1. niobium selenide Nb2Se5 (C2/m): r2SCAN formation energy per atom -0.57 eV atom⁻¹
2. KAuH2S2 (Pm): r2SCAN formation energy per atom -0.43 eV atom⁻¹
3. MnPtNi2 (P4/mmm): PBEsol formation energy per atom -0.20 eV atom⁻¹
4. palladium nickel sulfide PdNi3S4 (P-43m): PET-OMat-S (machine-learned potential) formation energy per atom -0.18 eV atom⁻¹
5. Li2BaSnO4 (I-42m): HSE06 formation energy per atom -2.11 eV atom⁻¹
6. Ga2TeSe (P-3m1), P-3m1 order with 17% unlike pairs: r2SCAN+D3(BJ) formation energy per atom -0.52 eV atom⁻¹
7. manganese copper antimonide Mn2Cu9Sb (P4/mmm): PBEsol formation energy per atom 0.13 eV atom⁻¹
8. potassium zinc selenide K2ZnSe2 (Ibam): HSE06 formation energy per atom -1.17 eV atom⁻¹
9. Mg3Ag2P2Te (P4/mmm): r2SCAN formation energy per atom -0.36 eV atom⁻¹
10. platinum sulfide Pt4S (P-42_1c): MS-PBEl formation energy per atom 0.23 eV atom⁻¹
11. intermetallic AgCu8 (I4/mmm): OFR2 (remark: doubtful: it includes the strain energy of another functional's geometry) formation energy per atom 0.04 eV atom⁻¹
12. ilmenite-type zinc metastannate (R-3): PBEsol formation energy per atom -1.61 eV atom⁻¹
13. TiReSTe3 (P3m1): rVV10 formation energy per atom -0.28 eV atom⁻¹
14. La2PdAuAg4 (P1), P1 order with 33% unlike pairs: r2SCAN formation energy per atom -0.40 eV atom⁻¹
15. Ga2Al2BAs5 (P1), P1 order with 53% unlike pairs: MACE-MPA-0+D3(BJ) (machine-learned potential) formation energy per atom -0.20 eV atom⁻¹
16. Ta2AuAg (Pmma): MS-PBEl (remark: doubtful: it includes the strain energy of another functional's geometry) formation energy per atom 0.05 eV atom⁻¹
17. FeMn3Ni3 (R3m): PET-OMat-S (machine-learned potential) formation energy per atom 0.02 eV atom⁻¹
18. zirconium indium selenide Zr2InSe4 (P2/m): r2SCAN formation energy per atom -1.33 eV atom⁻¹
19. Cs4BiPO5 (Cm): r2SCAN formation energy per atom -1.77 eV atom⁻¹
20. C4O6 (P2_1/c): r2SCAN+D3(BJ) (remark: doubtful: it includes the strain energy of another functional's geometry) formation energy per atom -0.75 eV atom⁻¹
21. PdAu2F5 (C2/m): r2SCAN (remark: doubtful: it includes the strain energy of another functional's geometry) formation energy per atom -0.97 eV atom⁻¹
22. intermetallic FeRh2Ga3 (P4/mmm): HSE06 formation energy per atom -0.48 eV atom⁻¹
23. Al5N2PAs2 (R3m): HSE06 (remark: doubtful: it includes the strain energy of another functional's geometry) formation energy per atom -0.60 eV atom⁻¹
24. zinc lead telluride Zn3PbTe4 (P-43m): WC formation energy per atom -0.15 eV atom⁻¹
25. BaIn2 (P6/mmm): WC formation energy per atom -0.46 eV atom⁻¹
26. V4C2SnGe (P-6m2): SCAN (remark: doubtful: it includes the strain energy of another functional's geometry) formation energy per atom -0.46 eV atom⁻¹
27. intermetallic Co2PtNi3 (R-3m): MACE-MPA-0 (machine-learned potential) formation energy per atom -0.04 eV atom⁻¹
28. iron nickel zinc nitride Fe2NiZnN (P4/mmm): SOGGA formation energy per atom -0.23 eV atom⁻¹
29. scandium iron gallium carbide Sc2FeGaC (P4/mmm): r2SCAN+rVV10 formation energy per atom -0.50 eV atom⁻¹
30. Co4P6N12S (I-43m): PBEsol (remark: not the ground state) formation energy per atom -0.33 eV atom⁻¹
31. copper tin silicide Cu5SnSi (P4/mmm): MS1 (remark: doubtful: it includes the strain energy of another functional's geometry) formation energy per atom 0.02 eV atom⁻¹
32. Fe5CoNi (Cm): PBEsol formation energy per atom 0.02 eV atom⁻¹